DFT results

r2SCAN+rVV10 gives vacancy-compensated Mg-doped HfO2 (monoclinic, P21/c) with 3.12% Mg on cation sites and 1.56% vacancies on O sites (Hf31MgO63 SQS supercell, one configuration, matched to the polar phase's (001) plane at -2% biaxial strain, own lowest-energy orientation) (remark: not checked against measurements) a mean static relative permittivity at constant strain of 16.2, a static εzz at fixed strain, z along the film normal, the long axis along z and the twofold axis normal to z of 14.2, an average ion-clamped dielectric constant ε∞ of 4.55, a lowest principal static dielectric constant at constant strain of 13.7, an ε2^S (static, ε1^S ≤ ε2^S ≤ ε3^S, principal values) of 17.0 and a largest principal low-frequency dielectric constant, clamped (fixed strain) of 17.9. HSE gives an O vacancy in a stack of amorphous Al2O3 between Mo(110) electrodes with 6.2 more O per nm² (5.9 Å from the electrode's outer plane at interface 2, in the amorphous Al2O3, at a site bonded to 3 Al, 8.9×10¹³ per cm²) (remark: one site in one model) a defect charge q for the Fermi level at that of the electrode of 0.00 e and a nearest Al-Al distance spanning the vacancy of 2.63 Å. r²SCAN predicts that a vacancy of Ge in alpha-quartz GeO2 in P3121 (charge -4) has a QTAIM charge of a single O atom 2.4 Å away from the defect centre of -1.24 e, a QTAIM charge of a single O atom 2.5 Å away from the defect centre of -1.23 e, a QTAIM charge of a single O atom 3.0 Å away from the defect centre of -1.24 e, a QTAIM charge of a single O atom 3.1 Å away from the defect centre of -1.23 e, a QTAIM charge of a single Ge atom 3.3 Å away from the defect centre of 2.42 e and a QTAIM charge of a single Ge atom 3.4 Å away from the defect centre of 2.42 e. transition-state theory on PBEsol gives an isolated Ir adatom on Ti(0001) under 1.5% biaxial tensile strain (remark: not checked against measurements) a rate constant k_hop(25 °C) per path, easiest direction of 7.2e+06 s⁻¹, a rate constant k_hop(100 °C) per path, easiest direction of 9.2e+07 s⁻¹, a rate constant k_hop(250 °C) per path, easiest direction of 1.7e+09 s⁻¹ and a rate constant k_hop(400 °C) per path, easiest direction of 8.4e+09 s⁻¹. ωB97M-V without VV10//ωB97X-D3(BJ) gives gaseous Sb(NMe2)3 (name: tris(dimethylamido)antimony) (remark: not checked against measurements) an isotropic static electronic polarizability of 21.7 Å³. r²SCAN predicts that an O atom (bonded to 2 In and 1 Zn; 3.81 Å from the defect) at an O vacancy holding one H (charge -1; as H on metal; the missing O was bonded to 2 In, 1 Ga and 1 Zn; nearest metals Zn at 1.6 Å, In at 2.0 Å, In at 2.7 Å, Ga at 3.3 Å and Zn at 3.4 Å) in low-density amorphous InGaZnO4 (5.53 g/cm³) (remark: not checked against measurements; a learned potential made the glass; metals trap two of the electrons, and in HSE06 such forms are almost never as stable as charge +1; includes a lasting rearrangement of the glass; without the cell's charged background, about 0.2 eV higher per unit of positive charge; with the core hole its sign may differ) has a ΔEB(O 1s, initial state) with respect to the pristine-film O average of -0.26 eV and an initial-state contribution to the O 1s binding energy shift, referenced to the same atom with no defect present of -0.26 eV. RPBE//rev-vdW-DF2 predicts that SiF* + H* → HF* + Si* on an Si-terminated TaSi2(10-12) slab (remark: not checked against measurements) has an energy change of the surface reaction, each species adsorbed on its own of 1.30 eV. transition-state theory on CCSD(T)//PBE0-D3(BJ) predicts that the gas-phase reaction Ga(OEt)3 → GaH(OEt)2 + MeCHO (remark: not checked against measurements) has a decadic logarithm of k∞ in s⁻¹ at a temperature of 200 °C of -3.9, a decadic logarithm of k∞ in s⁻¹ at a temperature of 300 °C of -0.8 and a decadic logarithm of k∞ in s⁻¹ at a temperature of 400 °C of 1.4.